CsAgO [I4/mmm] by r2SCAN+rVV10 (remark: without LO-TO splitting) → highest phonon wavenumber at q = 0 (without LO–TO splitting) 504 1/cm
La3YV4O16 [No. 21] by r²SCAN (remark: without LO-TO splitting) → highest phonon wavenumber at q = 0 (without LO–TO splitting) 899 1/cm
olivine lithium iron(II) arsenate [No. 62] by r2SCAN+U (remark: without LO-TO splitting) → highest phonon wavenumber at q = 0 (without LO–TO splitting) 876 1/cm
Mn2TiS4 [Imma] by r²SCAN (remark: without LO-TO splitting) → highest phonon wavenumber at q = 0 (without LO–TO splitting) 363 1/cm
Cs2Ti(IO3)6 [No. 148] by r²SCAN (remark: without LO-TO splitting) → highest phonon wavenumber at q = 0 (without LO–TO splitting) 860 1/cm
Ti3Ni4Sb4 [No. 121] by r²SCAN (remark: without LO-TO splitting) → highest phonon wavenumber at q = 0 (without LO–TO splitting) 282 1/cm
LiPd [No. 187] by r²SCAN (remark: without LO-TO splitting) → highest phonon wavenumber at q = 0 (without LO–TO splitting) 397 1/cm
TlCoUS3 [Cmcm] by r²SCAN (remark: without LO-TO splitting) → highest phonon wavenumber at q = 0 (without LO–TO splitting) 306 1/cm
RhTiF6 [No. 2] by r2SCAN+U (remark: without LO-TO splitting) → highest phonon wavenumber at q = 0 (without LO–TO splitting) 611 1/cm
Na2MgSn [P63/mmc] by r²SCAN (remark: without LO-TO splitting) → highest phonon wavenumber at q = 0 (without LO–TO splitting) 243 1/cm
BaSr3Bi2O [I4mm] by r2SCAN+rVV10 (remark: without LO-TO splitting) → highest phonon wavenumber at q = 0 (without LO–TO splitting) 263 1/cm
delafossite copper scandium oxide [No. 166] by r²SCAN (remark: without LO-TO splitting) → highest phonon wavenumber at q = 0 (without LO–TO splitting) 700 1/cm
Ag3CrSe4 [No. 215] by r2SCAN+rVV10 (remark: without LO-TO splitting) → highest phonon wavenumber at q = 0 (without LO–TO splitting) 283 1/cm
BaGd2ZnO5 [No. 62] by r²SCAN (remark: without LO-TO splitting) → highest phonon wavenumber at q = 0 (without LO–TO splitting) 589 1/cm
DyMgSn [No. 139] by r²SCAN (remark: without LO-TO splitting) → highest phonon wavenumber at q = 0 (without LO–TO splitting) 257 1/cm
MgCd4Se5 [I-4] by r2SCAN+rVV10 (remark: without LO-TO splitting) → highest phonon wavenumber at q = 0 (without LO–TO splitting) 282 1/cm
MgBe2S3 [Cc] by r²SCAN (remark: without LO-TO splitting) → highest phonon wavenumber at q = 0 (without LO–TO splitting) 560 1/cm
La3MnInS7 [No. 173] by r²SCAN (remark: without LO-TO splitting) → highest phonon wavenumber at q = 0 (without LO–TO splitting) 358 1/cm
Fe3AlSi2 [No. 123] by r²SCAN (remark: without LO-TO splitting) → highest phonon wavenumber at q = 0 (without LO–TO splitting) 447 1/cm
Ba2LuRuO6 [Fm-3m] by r²SCAN (remark: without LO-TO splitting) → highest phonon wavenumber at q = 0 (without LO–TO splitting) 763 1/cm
CdC4N2H4Cl2 [C2/m] by r2SCAN+rVV10 (remark: without LO-TO splitting) → highest phonon wavenumber at q = 0 (without LO–TO splitting) 3194 1/cm
FeWO4Cl [No. 129] by r2SCAN+U+rVV10 (remark: has imaginary modes; without LO-TO splitting) → highest phonon wavenumber at q = 0 (without LO–TO splitting) 1026 1/cm
AgCr4SnSe8 [No. 216] by r²SCAN (remark: without LO-TO splitting) → highest phonon wavenumber at q = 0 (without LO–TO splitting) 275 1/cm
Cs2RbMn2F7 [No. 139] by r2SCAN+U (remark: without LO-TO splitting) → highest phonon wavenumber at q = 0 (without LO–TO splitting) 414 1/cm